Simulation summary

tetragonal MoNiCuAl [P4mm, No. 99], Ag(Cu), doped with 25% silver / PBEsol / density of states within about 0.4 eV of the Fermi level 0.576 states/eV per atom
D019 MoIr3, Ag(Ir), site fraction 1/18 / WC / density of states within about 0.4 eV of the Fermi level 0.675 states/eV per atom
cubic ZrAu2Al [Fm-3m, No. 225] / BLYP / density of states within about 0.4 eV of the Fermi level 0.360 states/eV per atom
trigonal Zr3Ti3Ge2Si [P31m, No. 157], neutral V(Ti), periodic cell with 27 atoms / PBEsol / density of states within about 0.4 eV of the Fermi level 0.864 states/eV per atom
rhombohedral Ca4AuAg2In [R-3m, No. 166], Cd(Au), site fraction 1/4 / mTASK / density of states within about 0.4 eV of the Fermi level 0.423 states/eV per atom
tetragonal SrCo2C2 [I4/mmm, No. 139], Ni(Co), site fraction 1/10 / PBEsol / density of states within about 0.4 eV of the Fermi level 0.315 states/eV per atom
tetragonal V5S4 [I4/m, No. 87], P(S), site fraction 1/12 / HSE06 / density of states within about 0.4 eV of the Fermi level 0.404 states/eV per atom
CaCd3O4 [P4/mmm], Sb substituting for Cd (site 2 of 2), 8.33% Sb / LDA / density of states within about 0.4 eV of the Fermi level 0.056 states/eV per atom